Relaxed structures from a DFT study of Rh(acac)(cod) adsorbed on Rh(111) precovered with 7.6 O per nm²

They can include metastable forms and reference structures, such as a clean host or a free molecule. Learned potentials proposed many of the starting structures, and made any amorphous part.

A slab (C13H19O14Rh101), relaxed in rev-vdW-DF2 with the first 50 atoms held:
147
Lattice="13.4753 0 0 -6.7377 11.67 0 0 0 27.5" pbc="T T F"
Rh 0 1.556 6
Rh 2.695 1.556 6
Rh 5.39 1.556 6
Rh 8.085 1.556 6
Rh 10.78 1.556 6
Rh -1.347 3.89 6
Rh 1.348 3.89 6
Rh 4.043 3.89 6
Rh 6.738 3.89 6
Rh 9.433 3.89 6
Rh -2.695 6.224 6
Rh 0 6.224 6
Rh 2.695 6.224 6
Rh 5.39 6.224 6
Rh 8.085 6.224 6
Rh -4.043 8.558 6
Rh -1.347 8.558 6
Rh 1.348 8.558 6
Rh 4.043 8.558 6
Rh 6.738 8.558 6
Rh -5.39 10.892 6
Rh -2.695 10.892 6
Rh 0 10.892 6
Rh 2.695 10.892 6
Rh 5.39 10.892 6
Rh 1.348 0.778 8.2
Rh 4.043 0.778 8.2
Rh 6.738 0.778 8.2
Rh 9.433 0.778 8.2
Rh 12.128 0.778 8.2
Rh 0 3.112 8.2
Rh 2.695 3.112 8.2
Rh 5.39 3.112 8.2
Rh 8.085 3.112 8.2
Rh 10.78 3.112 8.2
Rh -1.347 5.446 8.2
Rh 1.348 5.446 8.2
Rh 4.043 5.446 8.2
Rh 6.738 5.446 8.2
Rh 9.433 5.446 8.2
Rh -2.695 7.78 8.2
Rh 0 7.78 8.2
Rh 2.695 7.78 8.2
Rh 5.39 7.78 8.2
Rh 8.085 7.78 8.2
Rh -4.043 10.114 8.2
Rh -1.347 10.114 8.2
Rh 1.348 10.114 8.2
Rh 4.043 10.114 8.2
Rh 6.738 10.114 8.2
Rh 2.7 0.009 10.343
Rh 2.689 4.662 10.332
Rh 8.098 4.669 10.342
Rh -1.352 6.999 10.341
Rh 6.745 7.003 10.331
Rh 0 0 10.388
Rh 5.387 0.008 10.39
Rh 8.081 0.009 10.368
Rh -1.353 2.348 10.355
Rh 1.346 2.326 10.388
Rh 4.047 2.341 10.398
Rh 6.727 2.34 10.382
Rh 9.449 2.327 10.353
Rh 0.004 4.681 10.373
Rh 5.395 4.668 10.4
Rh 10.777 4.67 10.405
Rh -4.045 7.007 10.414
Rh 1.346 7 10.404
Rh 4.044 6.999 10.395
Rh -2.689 9.331 10.356
Rh -0.014 9.334 10.361
Rh 2.685 9.314 10.381
Rh 5.392 9.348 10.357
Rh 8.082 9.333 10.389
Rh 4.027 11.664 10.352
Rh -2.642 10.903 12.532
Rh 0.038 1.529 12.629
Rh 2.701 1.538 12.57
Rh 10.768 1.548 12.577
Rh 8.096 1.557 12.554
Rh 9.462 3.83 12.595
Rh -1.358 3.853 12.644
Rh 1.406 3.907 12.636
Rh 4.042 3.882 12.578
Rh 2.699 6.204 12.553
Rh 8.084 6.196 12.598
Rh -4.139 8.528 12.632
Rh 4.009 8.513 12.649
Rh 6.725 8.57 12.581
Rh -5.414 10.911 12.587
Rh -0.046 10.929 12.561
Rh 2.644 10.946 12.62
Rh 5.422 10.902 12.637
Rh 5.362 1.53 12.671
Rh 6.734 3.837 12.668
Rh -2.781 6.163 12.688
Rh -0.017 6.222 12.678
Rh 5.411 6.212 12.653
Rh 1.364 8.548 12.66
Rh -1.384 8.567 12.697
O 12.072 0.82 13.849
O 0.073 3.095 13.85
O 4.023 10.123 13.818
O 1.249 10.201 13.84
O 8.162 3.023 13.879
O 2.78 4.745 13.874
O -1.401 5.385 13.87
O 6.789 5.433 13.87
O -2.815 7.765 13.865
O 0.028 7.783 13.882
O 5.427 7.8 13.867
O -4.003 10.251 13.857
O 2.81 1.566 14.789
C 5.217 1.642 14.847
C 3.896 2.185 15.123
H 6.011 2.353 15.111
H 7.481 9.04 15.08
H 7.635 0.677 15.444
C 5.488 0.327 15.519
Rh -4.591 11.245 15.529
H 4.528 4.128 15.822
O -2.116 11.158 15.794
H 12.202 0.055 15.911
H 2.777 3.78 16.048
C 7.634 9.593 16.017
C 6.887 0.158 16.057
H 0.535 1.573 16.119
C 3.785 3.352 16.055
H -3.84 8.808 16.085
H 0.397 10.764 16.146
H 5.518 9.442 16.278
C 0.648 0.605 16.625
C -4.56 9.452 16.608
C 6.363 9.952 16.765
C 6.111 11.471 16.761
H 6.9 0.612 17.064
H 4.02 2.977 17.071
C 1.793 0.428 17.44
H 2.472 1.281 17.538
H 12.306 0.118 17.672
H 6.422 9.555 17.791
C -4.217 9.753 18.046
H -3.121 9.842 18.107
C -4.862 11.059 18.549
H -4.497 8.896 18.688
H -5.868 10.87 18.953
H -4.266 11.461 19.382

A slab (C13H19O14Rh101), relaxed in rev-vdW-DF2 with the first 50 atoms held:
147
Lattice="13.4753 0 0 -6.7377 11.67 0 0 0 27.5" pbc="T T F"
Rh 0 1.556 6
Rh 2.695 1.556 6
Rh 5.39 1.556 6
Rh 8.085 1.556 6
Rh 10.78 1.556 6
Rh -1.347 3.89 6
Rh 1.348 3.89 6
Rh 4.043 3.89 6
Rh 6.738 3.89 6
Rh 9.433 3.89 6
Rh -2.695 6.224 6
Rh 0 6.224 6
Rh 2.695 6.224 6
Rh 5.39 6.224 6
Rh 8.085 6.224 6
Rh -4.043 8.558 6
Rh -1.347 8.558 6
Rh 1.348 8.558 6
Rh 4.043 8.558 6
Rh 6.738 8.558 6
Rh -5.39 10.892 6
Rh -2.695 10.892 6
Rh 0 10.892 6
Rh 2.695 10.892 6
Rh 5.39 10.892 6
Rh 1.348 0.778 8.2
Rh 4.043 0.778 8.2
Rh 6.738 0.778 8.2
Rh 9.433 0.778 8.2
Rh 12.128 0.778 8.2
Rh 0 3.112 8.2
Rh 2.695 3.112 8.2
Rh 5.39 3.112 8.2
Rh 8.085 3.112 8.2
Rh 10.78 3.112 8.2
Rh -1.347 5.446 8.2
Rh 1.348 5.446 8.2
Rh 4.043 5.446 8.2
Rh 6.738 5.446 8.2
Rh 9.433 5.446 8.2
Rh -2.695 7.78 8.2
Rh 0 7.78 8.2
Rh 2.695 7.78 8.2
Rh 5.39 7.78 8.2
Rh 8.085 7.78 8.2
Rh -4.043 10.114 8.2
Rh -1.347 10.114 8.2
Rh 1.348 10.114 8.2
Rh 4.043 10.114 8.2
Rh 6.738 10.114 8.2
Rh 2.696 0.005 10.339
Rh 0.01 4.674 10.344
Rh 8.076 4.66 10.334
Rh 6.734 6.989 10.348
Rh 0.005 0.008 10.392
Rh 5.39 0.006 10.399
Rh 8.083 0.008 10.365
Rh 10.781 0 10.361
Rh 1.362 2.333 10.354
Rh 4.033 2.344 10.398
Rh 6.734 2.32 10.383
Rh 9.448 2.328 10.401
Rh 12.128 2.331 10.407
Rh -2.692 4.67 10.38
Rh 2.693 4.661 10.404
Rh 5.389 4.668 10.356
Rh -1.341 7.01 10.35
Rh 1.342 7 10.377
Rh 4.033 6.999 10.362
Rh 9.426 7.001 10.396
Rh -5.386 9.337 10.386
Rh -2.694 9.348 10.364
Rh -0.009 9.331 10.35
Rh 2.685 9.327 10.378
Rh 5.394 9.335 10.361
Rh 9.426 3.91 12.506
Rh 4.03 8.633 12.548
Rh 6.708 8.562 12.527
Rh 0.035 10.908 12.536
Rh 2.719 10.886 12.521
Rh -0.044 1.536 12.623
Rh 5.454 1.546 12.625
Rh 8.121 1.508 12.638
Rh 10.77 1.561 12.642
Rh -1.354 3.886 12.615
Rh 1.374 3.857 12.584
Rh 6.791 3.868 12.614
Rh -2.669 6.24 12.629
Rh 2.677 6.238 12.622
Rh 5.36 6.263 12.633
Rh -4.051 8.534 12.602
Rh 5.358 10.854 12.578
Rh 2.699 1.577 12.713
Rh 4.036 3.903 12.69
Rh 0.03 6.215 12.663
Rh 8.091 6.213 12.652
Rh -1.327 8.622 12.688
Rh 1.361 8.587 12.689
Rh -5.476 10.867 12.665
Rh -2.706 10.894 12.661
O 0.022 3.124 13.841
O 6.751 7.109 13.838
O -4.111 10.062 13.85
O 1.263 0.757 13.879
O 4.116 0.772 13.866
O 5.456 3.113 13.871
O 8.18 4.623 13.878
O -1.364 5.427 13.873
O 4.015 5.5 13.903
O 1.388 7.004 13.913
O -2.715 7.78 13.864
O 0.028 9.497 13.898
H 4.275 7.825 14.58
O 10.85 1.009 14.698
C 8.506 1.727 14.774
C 9.951 1.964 14.851
H 7.941 2.634 15.017
Rh 3.872 10.618 14.976
H 7.149 9.502 15.256
C 7.927 0.544 15.412
H 11.516 3.346 15.416
H 9.862 4.064 15.408
C 4.36 8.474 15.467
H 2.225 8.594 15.521
H 5.984 1.509 15.593
C 10.452 3.163 15.61
O 1.8 11.139 15.611
H 12.977 0.024 15.663
H -0.746 11.394 15.831
H 6.192 7.448 15.878
C 6.545 0.658 15.995
C 3.149 8.875 16.037
C 5.722 10.832 16.102
C 6.53 9.564 16.165
C 5.645 8.318 16.259
H 10.332 2.918 16.684
C 4.616 11.115 16.944
H 7.242 9.617 17.011
H 11.109 0.504 17.071
H 6.66 0.793 17.085
H 5.381 8.092 17.303
C 2.98 9.248 17.491
H 1.998 9.729 17.594
C 4.074 10.198 18.025
H 2.937 8.317 18.088
H 4.901 9.635 18.483
H 3.644 10.815 18.828

A slab (C13H19O14Rh101), relaxed in rev-vdW-DF2 with the first 50 atoms held:
147
Lattice="13.4753 0 0 -6.7377 11.67 0 0 0 27.5" pbc="T T F"
Rh 0 1.556 6
Rh 2.695 1.556 6
Rh 5.39 1.556 6
Rh 8.085 1.556 6
Rh 10.78 1.556 6
Rh -1.347 3.89 6
Rh 1.348 3.89 6
Rh 4.043 3.89 6
Rh 6.738 3.89 6
Rh 9.433 3.89 6
Rh -2.695 6.224 6
Rh 0 6.224 6
Rh 2.695 6.224 6
Rh 5.39 6.224 6
Rh 8.085 6.224 6
Rh -4.043 8.558 6
Rh -1.347 8.558 6
Rh 1.348 8.558 6
Rh 4.043 8.558 6
Rh 6.738 8.558 6
Rh -5.39 10.892 6
Rh -2.695 10.892 6
Rh 0 10.892 6
Rh 2.695 10.892 6
Rh 5.39 10.892 6
Rh 1.348 0.778 8.2
Rh 4.043 0.778 8.2
Rh 6.738 0.778 8.2
Rh 9.433 0.778 8.2
Rh 12.128 0.778 8.2
Rh 0 3.112 8.2
Rh 2.695 3.112 8.2
Rh 5.39 3.112 8.2
Rh 8.085 3.112 8.2
Rh 10.78 3.112 8.2
Rh -1.347 5.446 8.2
Rh 1.348 5.446 8.2
Rh 4.043 5.446 8.2
Rh 6.738 5.446 8.2
Rh 9.433 5.446 8.2
Rh -2.695 7.78 8.2
Rh 0 7.78 8.2
Rh 2.695 7.78 8.2
Rh 5.39 7.78 8.2
Rh 8.085 7.78 8.2
Rh -4.043 10.114 8.2
Rh -1.347 10.114 8.2
Rh 1.348 10.114 8.2
Rh 4.043 10.114 8.2
Rh 6.738 10.114 8.2
Rh 2.702 0.002 10.325
Rh 2.699 4.673 10.314
Rh 8.088 4.667 10.337
Rh -1.353 6.998 10.341
Rh 6.748 7.011 10.337
Rh 4.027 11.665 10.348
Rh 5.383 0.007 10.407
Rh 8.075 0.008 10.371
Rh -1.334 2.34 10.374
Rh 1.341 2.34 10.365
Rh 4.042 2.336 10.406
Rh 6.713 2.334 10.395
Rh 9.443 2.323 10.35
Rh 0.01 4.681 10.372
Rh 5.39 4.67 10.401
Rh 10.764 4.666 10.379
Rh -4.044 7.004 10.403
Rh 1.346 7.002 10.406
Rh 4.046 7.003 10.402
Rh -5.39 9.339 10.402
Rh -2.688 9.331 10.367
Rh -0.014 9.335 10.364
Rh 2.686 9.317 10.384
Rh 5.391 9.347 10.365
Rh 6.735 11.658 10.38
Rh 2.697 1.561 12.535
Rh 10.772 1.576 12.547
Rh -1.347 3.876 12.536
Rh 0.016 1.644 12.642
Rh 8.089 1.557 12.558
Rh 9.439 3.831 12.581
Rh 1.36 3.908 12.578
Rh 4.027 3.873 12.577
Rh 2.702 6.192 12.577
Rh 8.096 6.204 12.583
Rh 6.732 8.591 12.604
Rh -5.415 10.896 12.636
Rh -2.66 10.874 12.596
Rh -0.059 10.935 12.568
Rh 5.406 10.922 12.648
Rh 2.645 10.954 12.624
Rh 5.301 1.527 12.733
Rh 6.716 3.836 12.661
Rh -2.764 6.122 12.688
Rh -0.007 6.184 12.68
Rh 5.407 6.224 12.652
Rh -4.115 8.512 12.654
Rh -1.368 8.537 12.703
Rh 1.361 8.539 12.663
Rh 4.009 8.522 12.658
O 12.066 0.891 13.84
O 6.805 5.449 13.847
O -4.017 10.13 13.824
O 4.012 10.137 13.831
O 1.252 10.197 13.831
O 1.459 0.874 13.919
O 8.148 3.029 13.875
O 2.694 4.664 13.853
O -1.366 5.284 13.884
O -2.786 7.721 13.867
O 0.04 7.75 13.886
O 5.434 7.811 13.866
C 5.233 1.658 15.012
H 6.28 1.975 15.093
H 6.933 10.717 15.176
H 5.879 4.246 15.429
C 4.337 2.703 15.531
C 5.025 0.319 15.589
H 0.432 11.575 15.594
O 3.126 2.551 15.841
H 4.222 4.827 15.836
H -0.628 10.144 15.829
H 12.168 1.983 15.947
O -2.831 11.509 15.875
Rh 1.961 0.845 16.04
C 4.947 4.011 15.951
C -0.502 11.215 16.038
C 7.045 11.11 16.194
H 4.928 11.396 16.183
H -4.669 9.918 16.415
H 0.713 3.081 16.629
C 12.523 0.029 16.803
C -0.878 1.565 16.869
C -5.319 10.646 16.914
C 0.547 2.056 16.986
H 5.176 3.913 17.028
H -0.44 11.333 17.135
H 11.985 1.959 17.704
H 5.623 11.263 17.8
C 1.491 1.56 17.949
H 2.296 2.246 18.237
C -5.146 10.753 18.413
H -4.081 10.585 18.633
H -5.699 9.937 18.917
C 1.176 0.463 18.956
H 0.105 0.481 19.207
H 1.715 0.662 19.894

A slab (C13H19O14Rh101), relaxed in rev-vdW-DF2 with the first 50 atoms held:
147
Lattice="13.4753 0 0 -6.7377 11.67 0 0 0 27.5" pbc="T T F"
Rh 0 1.556 6
Rh 2.695 1.556 6
Rh 5.39 1.556 6
Rh 8.085 1.556 6
Rh 10.78 1.556 6
Rh -1.347 3.89 6
Rh 1.348 3.89 6
Rh 4.043 3.89 6
Rh 6.738 3.89 6
Rh 9.433 3.89 6
Rh -2.695 6.224 6
Rh 0 6.224 6
Rh 2.695 6.224 6
Rh 5.39 6.224 6
Rh 8.085 6.224 6
Rh -4.043 8.558 6
Rh -1.347 8.558 6
Rh 1.348 8.558 6
Rh 4.043 8.558 6
Rh 6.738 8.558 6
Rh -5.39 10.892 6
Rh -2.695 10.892 6
Rh 0 10.892 6
Rh 2.695 10.892 6
Rh 5.39 10.892 6
Rh 1.348 0.778 8.2
Rh 4.043 0.778 8.2
Rh 6.738 0.778 8.2
Rh 9.433 0.778 8.2
Rh 12.128 0.778 8.2
Rh 0 3.112 8.2
Rh 2.695 3.112 8.2
Rh 5.39 3.112 8.2
Rh 8.085 3.112 8.2
Rh 10.78 3.112 8.2
Rh -1.347 5.446 8.2
Rh 1.348 5.446 8.2
Rh 4.043 5.446 8.2
Rh 6.738 5.446 8.2
Rh 9.433 5.446 8.2
Rh -2.695 7.78 8.2
Rh 0 7.78 8.2
Rh 2.695 7.78 8.2
Rh 5.39 7.78 8.2
Rh 8.085 7.78 8.2
Rh -4.043 10.114 8.2
Rh -1.347 10.114 8.2
Rh 1.348 10.114 8.2
Rh 4.043 10.114 8.2
Rh 6.738 10.114 8.2
Rh 9.439 2.338 10.347
Rh 2.689 4.669 10.31
Rh -1.352 6.998 10.337
Rh 6.74 7.003 10.337
Rh -4.03 11.661 10.335
Rh 5.393 0.002 10.4
Rh 8.087 0.007 10.356
Rh 10.772 0.003 10.368
Rh -1.339 2.336 10.403
Rh 1.34 2.332 10.368
Rh 4.045 2.328 10.404
Rh 6.734 2.343 10.393
Rh 0.007 4.675 10.373
Rh 5.382 4.675 10.373
Rh 8.083 4.675 10.356
Rh 10.757 4.661 10.404
Rh -4.038 6.993 10.379
Rh 1.339 7.004 10.408
Rh 4.027 7.009 10.365
Rh -5.391 9.341 10.405
Rh -2.7 9.337 10.416
Rh -0.017 9.335 10.364
Rh 2.688 9.323 10.375
Rh 5.397 9.344 10.388
Rh 6.729 11.658 10.361
Rh 2.714 1.526 12.513
Rh -1.316 3.895 12.547
Rh 5.371 6.217 12.533
Rh 8.078 1.562 12.553
Rh 10.765 1.623 12.648
Rh 1.387 3.884 12.584
Rh 4.06 3.88 12.571
Rh 6.669 3.898 12.56
Rh 2.686 6.185 12.578
Rh 4.004 8.494 12.647
Rh -4.053 8.601 12.643
Rh -5.366 10.896 12.554
Rh -2.662 10.904 12.585
Rh -0.011 10.939 12.559
Rh 2.678 10.911 12.601
Rh 5.422 10.909 12.647
Rh 0.045 1.621 12.662
Rh 5.395 1.563 12.682
Rh 9.387 3.893 12.717
Rh -2.686 6.182 12.706
Rh 0.019 6.183 12.682
Rh 8.091 6.214 12.653
Rh -1.33 8.577 12.661
Rh 1.378 8.552 12.669
Rh 6.717 8.585 12.67
O 4.039 10.112 13.821
O 1.28 10.213 13.847
O 1.508 0.736 13.937
O 12.139 0.856 13.856
O 9.344 2.252 13.899
O 2.73 4.636 13.853
O 7.923 4.657 13.885
O -1.321 5.298 13.899
O 5.351 7.657 13.864
O -2.712 7.832 13.86
O 0.052 7.768 13.878
O 8.076 7.803 13.877
O -2.672 11.033 14.736
C 5.503 1.279 14.865
H -5.494 9.874 15.047
H 6.542 1.523 15.122
C -1.554 11.536 15.101
H 6.153 3.826 15.346
C 4.591 2.301 15.417
H 6.261 11.452 15.604
O 3.379 2.137 15.7
H 4.49 4.428 15.701
H -0.781 9.647 15.779
Rh 2.039 0.553 15.907
C 5.204 3.608 15.85
H 0.375 11.015 15.941
C -0.679 10.718 16.002
C -5.485 10.277 16.068
C 6.966 11.185 16.398
H -3.786 9.086 16.477
H 5.401 3.525 16.935
C -4.652 9.474 17.037
H -1.025 10.892 17.039
H 8.258 8.588 17.38
C 2.821 0.098 17.824
H 3.871 0.416 17.82
C 6.48 11.439 17.814
H 5.393 11.607 17.794
C 1.863 1.139 17.924
H 2.258 2.161 17.966
H -0.102 1.905 18.128
C -4.16 10.321 18.229
C 0.444 0.995 18.42
H 6.643 10.543 18.431
H -3.224 9.89 18.616
H -4.878 10.286 19.062
H 0.425 0.963 19.527

A slab (C13H19O14Rh101, net moment 0.4 μB), relaxed in rev-vdW-DF2 with the first 50 atoms held:
147
Lattice="13.4753 0 0 -6.7377 11.67 0 0 0 27.5" pbc="T T F"
Rh 0 1.556 6
Rh 2.695 1.556 6
Rh 5.39 1.556 6
Rh 8.085 1.556 6
Rh 10.78 1.556 6
Rh -1.347 3.89 6
Rh 1.348 3.89 6
Rh 4.043 3.89 6
Rh 6.738 3.89 6
Rh 9.433 3.89 6
Rh -2.695 6.224 6
Rh 0 6.224 6
Rh 2.695 6.224 6
Rh 5.39 6.224 6
Rh 8.085 6.224 6
Rh -4.043 8.558 6
Rh -1.347 8.558 6
Rh 1.348 8.558 6
Rh 4.043 8.558 6
Rh 6.738 8.558 6
Rh -5.39 10.892 6
Rh -2.695 10.892 6
Rh 0 10.892 6
Rh 2.695 10.892 6
Rh 5.39 10.892 6
Rh 1.348 0.778 8.2
Rh 4.043 0.778 8.2
Rh 6.738 0.778 8.2
Rh 9.433 0.778 8.2
Rh 12.128 0.778 8.2
Rh 0 3.112 8.2
Rh 2.695 3.112 8.2
Rh 5.39 3.112 8.2
Rh 8.085 3.112 8.2
Rh 10.78 3.112 8.2
Rh -1.347 5.446 8.2
Rh 1.348 5.446 8.2
Rh 4.043 5.446 8.2
Rh 6.738 5.446 8.2
Rh 9.433 5.446 8.2
Rh -2.695 7.78 8.2
Rh 0 7.78 8.2
Rh 2.695 7.78 8.2
Rh 5.39 7.78 8.2
Rh 8.085 7.78 8.2
Rh -4.043 10.114 8.2
Rh -1.347 10.114 8.2
Rh 1.348 10.114 8.2
Rh 4.043 10.114 8.2
Rh 6.738 10.114 8.2
Rh 4.047 2.333 10.312
Rh 9.436 2.337 10.331
Rh 8.09 4.68 10.338
Rh 5.381 9.337 10.335
Rh 0.006 0.007 10.372
Rh 2.69 0 10.375
Rh 5.386 0.002 10.392
Rh 8.074 0.012 10.368
Rh 1.355 2.341 10.372
Rh 6.737 2.34 10.413
Rh 12.115 2.328 10.353
Rh -2.696 4.671 10.381
Rh -0.008 4.678 10.359
Rh 2.7 4.655 10.373
Rh 5.397 4.669 10.409
Rh -1.344 6.987 10.366
Rh 1.355 7.016 10.363
Rh 4.033 6.988 10.38
Rh 6.735 7.017 10.367
Rh 9.421 7.006 10.391
Rh -2.689 9.326 10.362
Rh -0.013 9.338 10.363
Rh 2.688 9.34 10.394
Rh 8.082 9.329 10.391
Rh 4.043 11.652 10.37
Rh 5.387 1.508 12.593
Rh 10.812 1.528 12.55
Rh 0.003 1.572 12.553
Rh 2.714 1.574 12.585
Rh 4.057 3.83 12.579
Rh -1.419 3.88 12.601
Rh 1.339 3.864 12.649
Rh 9.485 3.909 12.602
Rh -2.722 6.133 12.593
Rh 2.715 6.181 12.569
Rh 8.06 6.261 12.596
Rh 3.997 8.537 12.572
Rh -2.65 10.871 12.575
Rh -0.054 10.924 12.613
Rh 2.756 10.865 12.648
Rh 5.401 10.929 12.559
Rh -5.37 10.98 12.648
Rh 8.084 1.569 12.69
Rh 6.764 3.899 12.664
Rh 0.006 6.184 12.679
Rh 5.317 6.196 12.668
Rh -4.101 8.529 12.679
Rh -1.379 8.532 12.676
Rh 1.377 8.572 12.658
Rh 6.716 8.587 12.7
O 9.548 0.795 13.85
O -0.112 3.051 13.844
O 1.283 10.181 13.842
O 4.071 2.303 13.866
O 8.178 3.166 13.869
O 1.457 5.438 13.87
O 6.758 5.497 13.858
O -2.761 7.63 13.856
O 0.009 7.776 13.858
O 5.26 7.806 13.873
O -3.968 10.189 13.852
O 6.683 10.229 13.861
H 4.248 10.491 15.16
H 10.114 4.784 15.569
H 2.758 3.245 15.775
H -2.161 6.044 16.011
H 5.923 9.093 15.988
H 9.944 0.665 16.25
H 2.303 4.902 16.288
C -2.626 5.102 16.325
H 0.03 5.333 16.307
C 4.184 10.352 16.252
H -6.131 10.97 16.309
H 3.351 9.639 16.41
C 2.229 3.838 16.538
C -1.619 4.004 16.536
C -0.248 4.299 16.506
C 0.802 3.374 16.633
O 11.34 2.842 16.74
O 0.67 2.11 16.835
C 5.518 9.771 16.754
C 10.593 0.025 16.858
C 6.534 10.863 17.04
Rh 12.384 1.152 17.145
H 10.29 5.268 17.259
H 2.734 3.646 17.497
H 5.366 9.161 17.658
C 10.728 0.352 18.221
C 6.741 11.424 18.312
H 0.971 0.233 18.493
H 10.18 1.236 18.566
H 4.104 10.025 19.022
C 4.421 11.04 19.3
C 5.943 11.088 19.554
H 6.295 10.133 19.988
H 3.892 11.28 20.234
H 12.896 0.192 20.307

A slab (C13H19O14Rh101, net moment 0.4 μB), relaxed in rev-vdW-DF2 with the first 50 atoms held:
147
Lattice="13.4753 0 0 -6.7377 11.67 0 0 0 27.5" pbc="T T F"
Rh 0 1.556 6
Rh 2.695 1.556 6
Rh 5.39 1.556 6
Rh 8.085 1.556 6
Rh 10.78 1.556 6
Rh -1.348 3.89 6
Rh 1.348 3.89 6
Rh 4.043 3.89 6
Rh 6.738 3.89 6
Rh 9.433 3.89 6
Rh -2.695 6.224 6
Rh 0 6.224 6
Rh 2.695 6.224 6
Rh 5.39 6.224 6
Rh 8.085 6.224 6
Rh -4.043 8.558 6
Rh -1.348 8.558 6
Rh 1.348 8.558 6
Rh 4.043 8.558 6
Rh 6.738 8.558 6
Rh -5.39 10.892 6
Rh -2.695 10.892 6
Rh 0 10.892 6
Rh 2.695 10.892 6
Rh 5.39 10.892 6
Rh 1.348 0.778 8.2
Rh 4.043 0.778 8.2
Rh 6.738 0.778 8.2
Rh 9.433 0.778 8.2
Rh 12.128 0.778 8.2
Rh 0 3.112 8.2
Rh 2.695 3.112 8.2
Rh 5.39 3.112 8.2
Rh 8.085 3.112 8.2
Rh 10.78 3.112 8.2
Rh -1.348 5.446 8.2
Rh 1.348 5.446 8.2
Rh 4.043 5.446 8.2
Rh 6.738 5.446 8.2
Rh 9.433 5.446 8.2
Rh -2.695 7.78 8.2
Rh 0 7.78 8.2
Rh 2.695 7.78 8.2
Rh 5.39 7.78 8.2
Rh 8.085 7.78 8.2
Rh -4.043 10.114 8.2
Rh -1.348 10.114 8.2
Rh 1.348 10.114 8.2
Rh 4.043 10.114 8.2
Rh 6.738 10.114 8.2
Rh 4.047 2.333 10.311
Rh 9.437 2.337 10.331
Rh 8.09 4.68 10.338
Rh 5.381 9.337 10.335
Rh 0.006 0.007 10.372
Rh 2.69 0 10.374
Rh 5.386 0.002 10.391
Rh 8.074 0.012 10.367
Rh 1.355 2.341 10.371
Rh 6.738 2.34 10.413
Rh 12.116 2.328 10.353
Rh -2.695 4.671 10.38
Rh -0.008 4.678 10.359
Rh 2.7 4.655 10.372
Rh 5.397 4.669 10.409
Rh -1.344 6.986 10.366
Rh 1.355 7.015 10.363
Rh 4.033 6.988 10.38
Rh 6.735 7.017 10.367
Rh 9.421 7.006 10.39
Rh -2.689 9.326 10.361
Rh -0.013 9.338 10.363
Rh 2.688 9.34 10.393
Rh 8.082 9.329 10.391
Rh 4.044 11.652 10.37
Rh 10.813 1.528 12.549
Rh 5.388 1.508 12.592
Rh 0.003 1.572 12.553
Rh 2.714 1.574 12.584
Rh 4.057 3.829 12.579
Rh -1.419 3.88 12.6
Rh 1.34 3.864 12.649
Rh 9.486 3.909 12.602
Rh -2.721 6.133 12.593
Rh 2.715 6.181 12.569
Rh 8.06 6.261 12.596
Rh 3.998 8.537 12.572
Rh -2.65 10.871 12.574
Rh -0.053 10.924 12.613
Rh 2.757 10.865 12.647
Rh 5.401 10.929 12.559
Rh -5.37 10.98 12.649
Rh 8.084 1.569 12.69
Rh 6.764 3.899 12.663
Rh 0.007 6.184 12.68
Rh 5.317 6.195 12.668
Rh -4.101 8.529 12.679
Rh -1.379 8.531 12.676
Rh 1.377 8.571 12.658
Rh 6.716 8.587 12.7
O 9.548 0.795 13.848
O -0.111 3.051 13.844
O 1.284 10.181 13.841
O 4.072 2.301 13.865
O 8.179 3.167 13.868
O 1.459 5.436 13.872
O 6.758 5.497 13.858
O -2.761 7.629 13.855
O 0.01 7.776 13.857
O 5.26 7.806 13.873
O -3.968 10.189 13.852
O 6.684 10.229 13.861
H 4.256 10.46 15.149
H 10.206 4.787 15.563
H 2.831 3.143 15.803
H -2.056 6.029 16.021
H 5.913 9.051 15.991
H 9.979 0.66 16.22
C 4.188 10.331 16.242
H 2.385 4.817 16.267
C -2.535 5.091 16.326
H 0.124 5.285 16.326
H -6.117 10.908 16.32
H 3.344 9.631 16.404
C 2.299 3.76 16.543
C -1.545 3.978 16.536
C -0.17 4.254 16.517
C 0.867 3.313 16.638
O 11.398 2.822 16.726
C 10.613 0.013 16.837
O 0.718 2.051 16.835
C 5.513 9.735 16.753
C 6.54 10.815 17.044
Rh 12.416 1.117 17.135
H 10.377 5.259 17.258
H 2.794 3.591 17.513
H 5.348 9.129 17.657
C 10.74 0.345 18.199
C 6.742 11.377 18.317
H 0.978 0.173 18.505
H 10.202 1.238 18.536
H 4.078 10.019 19.007
C 4.409 11.03 19.286
C 5.929 11.055 19.552
H 6.262 10.096 19.991
H 3.875 11.281 20.215
H 12.887 0.158 20.305
